Calculated properties

crystal & space group & system & theory & remark & ¹⁷⁷Hf Fermi contact hyperfine interaction [MHz] & ¹⁷⁷Hf dipolar HFC A$_{dip}$ (A∥ = A$_{iso}$ + 2A_dip) [MHz] \\
\hline
HfO2 & Pca21 & Al on Hf's site next to a vacancy of O, charge +2, spin 1/2, on the O site with 4 Hf at a mean 2.18 Å, about C1 symmetry, nucleus: Hf with 7 O at 2.05 to 2.28 Å, 3.7 Å from the atom with the most spin & PBEsol on HSE06 geometries & the electron may be partly the host's own; the isotropic part lacks core polarization & -8.37 & 0.24 \\